Calculated properties

MnO (F-43m) was studied in r2SCAN+U, where its maximum magnetic moment on an individual atom equals 3.99 μ_B, its J_s equals 0.00 T and its FM stabilisation energy against the most favourable competing order equals -178 meV per magnetic atom. As measured, MnO (Fm-3m) has an ordered moment of 5 μB (for Mn, neutron diffraction).
Within r2SCAN+rVV10, Cu2VS2 (P-3m1) is found to have a ρ of 5.46 g cm⁻³, an E_compound − E_competing phases of 183 meV/atom and an atomization energy per atom of 4.43 eV atom⁻¹.